First-principles data

formula & symmetry & system & theory & remark & result \\
\hline
monoclinic KNN & Pm & -0.75% biaxial strain parallel to (001) & mTASK & - & computed smallest direct gap 3.748 eV \\
triclinic MgGaAlSeSTe2 & P1 & (010) in-plane biaxial strain of +1.5%, no out-of-plane cell relaxation & HISS & - & computed smallest direct gap 3.075 eV \\
tetragonal ZrV2CuN & P4/mmm & - & r2SCAN+SOC & - & formation energy -0.62 eV per atom \\
Al2NP & R3m & - & r²SCAN & without LO-TO splitting & highest zone-center phonon frequency 662 cm⁻¹ \\
tetragonal SiGe9 & I-4m2 & under uniaxial strain of +0.8% in the [110] direction & EV93 & - & computed band gap 0.62 eV \\
trigonal TeAsF & P3m1 & - & r2SCAN+D3(BJ) & - & mean electron effective mass 0.12 electron masses \\
orthorhombic LaAuAl & Imm2 & - & LAK & doubtful: it includes the strain energy of another functional's geometry & formation energy -0.81 eV per atom \\
GdIr2Si2 & I4/mmm & +2% biaxial strain in the (001) plane, other dimensions held & MGGAC & - & density of states within about 0.4 eV of the Fermi level 0.299 states/eV per atom; largest spin moment on one atom 6.886 μB \\